[transition-state theory with Eckart tunneling on r2SCAN-D4//ωB97X-D3(BJ)] abstraction SiH(CH₃)₃(g) + CF₃(g) → SiH(CH₂)(CH₃)₂(g) + CHF₃(g): log10 of the rate constant in cm³ molecule⁻¹ s⁻¹ (100 °C, high-pressure limit) = -16.1, log10 of the rate constant in cm³ molecule⁻¹ s⁻¹ (200 °C, high-pressure limit) = -15.8, log10 of the rate constant in cm³ molecule⁻¹ s⁻¹ (300 °C, high-pressure limit) = -15.4, log10 of the rate constant in cm³ molecule⁻¹ s⁻¹ (400 °C, high-pressure limit) = -15.2
[transition-state theory with Eckart tunneling on CCSD(T)//ωB97X-D3(BJ)] gas-phase formation of Pt(SiCl₃)Cl(CO)₂ and HCl from PtCl₂(CO)₂ and SiHCl₃ by silylation (remark: not checked against measurements; a lower saddle may exist; its basis overbinds saddles with such heavy atoms, so the barrier is probably too low): log10 of the rate constant in cm³ molecule⁻¹ s⁻¹ (100 °C, high-pressure limit) = -32.8, log10 of the rate constant in cm³ molecule⁻¹ s⁻¹ (200 °C, high-pressure limit) = -29.1, log10 of the rate constant in cm³ molecule⁻¹ s⁻¹ (300 °C, high-pressure limit) = -26.7, log10 of the rate constant in cm³ molecule⁻¹ s⁻¹ (400 °C, high-pressure limit) = -25.0
[transition-state theory with Eckart tunneling on PBE0-D3(BJ)//ωB97X-D3(BJ)] gas-phase protonolysis Si(CH₃)₃(N(CH₃)₂) + HBr → SiBr(CH₃)₂(N(CH₃)₂) + CH₄ (remark: the same calculation in ωB97M-V missed its lab check on rates): log10 of the rate constant in cm³ molecule⁻¹ s⁻¹ (100 °C, high-pressure limit) = -28.0, log10 of the rate constant in cm³ molecule⁻¹ s⁻¹ (200 °C, high-pressure limit) = -25.0, log10 of the rate constant in cm³ molecule⁻¹ s⁻¹ (300 °C, high-pressure limit) = -23.1, log10 of the rate constant in cm³ molecule⁻¹ s⁻¹ (400 °C, high-pressure limit) = -21.7
[transition-state theory with Eckart tunneling on PBE0-D3(BJ)//ωB97X-D3(BJ)] gas-phase ligand-exchange reaction SiH₂I₂ + SiF₄ → SiHFI₂ + SiHF₃ (remark: not checked against measurements): log10 of the rate constant in cm³ molecule⁻¹ s⁻¹ (100 °C, high-pressure limit) = -37.7, log10 of the rate constant in cm³ molecule⁻¹ s⁻¹ (200 °C, high-pressure limit) = -32.8, log10 of the rate constant in cm³ molecule⁻¹ s⁻¹ (300 °C, high-pressure limit) = -29.6, log10 of the rate constant in cm³ molecule⁻¹ s⁻¹ (400 °C, high-pressure limit) = -27.3
[transition-state theory with Eckart tunneling on r2SCAN-D4//ωB97X-D3(BJ)] gas-phase formation of RuO(OH)₂F₂ and HF from RuO(OH)F₃ and H₂O by protonolysis (remark: the same calculation in ωB97M-V missed its lab check on rates): log10 of the rate constant in cm³ molecule⁻¹ s⁻¹ (100 °C, high-pressure limit) = -14.0, log10 of the rate constant in cm³ molecule⁻¹ s⁻¹ (200 °C, high-pressure limit) = -14.0, log10 of the rate constant in cm³ molecule⁻¹ s⁻¹ (300 °C, high-pressure limit) = -14.0, log10 of the rate constant in cm³ molecule⁻¹ s⁻¹ (400 °C, high-pressure limit) = -14.0
[transition-state theory with Eckart tunneling on ωB97M-V//ωB97X-D3(BJ)] gas-phase protolysis TiCpCl3 + HCOOH → Ti(HCOO)Cl3 + CpH (remark: this method missed its lab check on rates): log10 of the rate constant in cm³ molecule⁻¹ s⁻¹ (100 °C, high-pressure limit) = -34.4, log10 of the rate constant in cm³ molecule⁻¹ s⁻¹ (200 °C, high-pressure limit) = -30.5, log10 of the rate constant in cm³ molecule⁻¹ s⁻¹ (300 °C, high-pressure limit) = -27.9, log10 of the rate constant in cm³ molecule⁻¹ s⁻¹ (400 °C, high-pressure limit) = -26.0
[transition-state theory with Eckart tunneling on ωB97M-V//ωB97X-D3(BJ)] gas-phase formation of Si(CH₃)₂(OCH₃)₂ and CH₄ from Si(CH₃)₃(OCH₃) and CH₃OH by protonolysis (remark: this method missed its lab check on rates): log10 of the rate constant in cm³ molecule⁻¹ s⁻¹ (100 °C, high-pressure limit) = -37.7, log10 of the rate constant in cm³ molecule⁻¹ s⁻¹ (200 °C, high-pressure limit) = -33.0, log10 of the rate constant in cm³ molecule⁻¹ s⁻¹ (300 °C, high-pressure limit) = -29.8, log10 of the rate constant in cm³ molecule⁻¹ s⁻¹ (400 °C, high-pressure limit) = -27.6
[transition-state theory with Eckart tunneling on PBE0-D3(BJ)//ωB97X-D3(BJ)] the gas-phase protolysis WHCp2I + HI → WCp2I2 + H2 (remark: the same calculation in ωB97M-V missed its lab check on rates): log10 of the rate constant in cm³ molecule⁻¹ s⁻¹ (100 °C, high-pressure limit) = -28.8, log10 of the rate constant in cm³ molecule⁻¹ s⁻¹ (200 °C, high-pressure limit) = -25.4, log10 of the rate constant in cm³ molecule⁻¹ s⁻¹ (300 °C, high-pressure limit) = -23.2, log10 of the rate constant in cm³ molecule⁻¹ s⁻¹ (400 °C, high-pressure limit) = -21.6